compound & symmetry & system & measured & method & mean lattice thermal conductivity in r2SCAN at 300 K [W/(m K)] & lattice thermal conductivity in its worst direction at 300 K by the Boltzmann equation in r2SCAN [W/(m K)] & ratio of the best direction's lattice thermal conductivity to the worst's at 300 K by the Boltzmann equation in r2SCAN & mean width of the phonons, as a share of their frequency, at 300 K by the Boltzmann equation in r2SCAN [%] & share of the lattice thermal conductivity that is tunnelling between modes at 300 K by the Boltzmann equation in r2SCAN [%] \\
\hline
LuInO3 & Ibca & temperature: 300 & - & Boltzmann equation in r2SCAN & 10.4 & 9.73 & 1.13 & 1.76 & 6.24 \\
chalcopyrite cadmium germanium diarsenide & I-42d & temperature: 300 & thermal conductivity 4.18 W/(m K) & Boltzmann equation in r2SCAN & 7.26 & 7.20 & 1.02 & 1.30 & 1.65 \\
Be5Te3Se2 & C2 & temperature: 300 & - & Boltzmann equation in r2SCAN & 35.7 & 34.31 & 1.10 & 0.28 & 0.29 \\
Zn3BeS4 & I-42m & temperature: 300 & - & Boltzmann equation in r2SCAN & 18.92 & 18.52 & 1.07 & 0.75 & 0.55 \\
MgHgTe2 & I-42d & temperature: 300 & - & Boltzmann equation in r2SCAN & 0.804 & 0.80 & 1.03 & 4.44 & 10.28 \\